DFT results

When the aluminum indium sulfide Al3In9S14 [Pm] is calculated with r2SCAN (remark: doubtful: it includes the strain energy of another functional's geometry), the energy of mixing from In6S7 and Al6S7 in the P21/m structure is 20.77 meV/atom.

We ran r2SCAN on the aluminum indium sulfide Al9In3S14 [Pm] (remark: doubtful: it includes the strain energy of another functional's geometry) and found that its energy of mixing from In6S7 and Al6S7 in the P21/m structure is -8.193 meV/atom.